Sc$_{3}$TaCo$_{4}$ in P4/mmm, +1% (001) biaxial strain by DFT (r2SCAN) -> out-of-plane strain normal to (001) -1.079 %
PtNi6Au in P4/mmm, -1.5% biaxial strain in the (001) plane by DFT (PBEsol) -> out-of-plane strain normal to (001) 1.816 %
BaCu$_{2}$SnGe in I4mm, -1.2% (001) biaxial strain by DFT (r2SCAN) -> out-of-plane strain normal to (001) 1.311 %
MnPd$_{5}$As in P4/mmm, -1% (001) biaxial strain by DFT (PBEsol) (remark: not the ground state) -> out-of-plane strain normal to (001) 1.156 %